Computed values

an N dangling bond (backed by three Ga) near the interface of Si3N4 on the polar faces of Al0.25Ga0.75N, 0.9 Å into the Al0.25Ga0.75N from interface 2, the N face, (000-1), of Al0.25Ga0.75N against Si3N4, total charge +1, reaction: N-H + H on an anion → bare N + H2 | r²SCAN (remark: one path at one site in one model; not checked against measurements) | energy of the initial configuration referenced to the lone neutral dangling bond, a free H2 molecule and a hole at the Al0.25Ga0.75N VBM -4.76 eV
an N dangling bond (backed by three Ga) near the interface of SiO2 on the polar faces of Al0.25Ga0.75N, 1.0 Å into the Al0.25Ga0.75N from interface 2, the N face, (000-1), of Al0.25Ga0.75N against SiO2, total charge +1, reaction: N-H + H on an anion → bare N + H2 | r²SCAN (remark: one path at one site in one model; not checked against measurements) | energy of the initial configuration referenced to the lone neutral dangling bond, a free H2 molecule and a hole at the Al0.25Ga0.75N VBM -4.29 eV
N DB (backed by 2 Ga + 1 Al) near the Al2O3/Al0.25Ga0.75N(0001) interface, 1.1 Å into the Al0.25Ga0.75N from interface 2, the N face, (000-1), of Al0.25Ga0.75N against Al2O3, total charge +1, reaction: among the atoms of N-H + H on an anion, a step that breaks N-H and O-H and forms N-H and O-H | HISS (remark: one path at one site in one model; not checked against measurements) | energy of the initial configuration referenced to the lone neutral dangling bond, a free H2 molecule and a hole at the Al0.25Ga0.75N VBM -4.20 eV | final-state energy relative to the isolated neutral dangling bond, gas-phase H2 and a hole at the Al0.25Ga0.75N VBM -4.20 eV